At the LAK on r2SCAN geometries level, a Ga atom (bonded to 5 O at 1.82 to 2.28 Å) in amorphous InGaZnO4 (defect-free, quenched sample 2) (remark: such values missed their lab check; a learned potential made the glass) shows a ⁷¹Ga QCC (C_Q) of 23.3 MHz.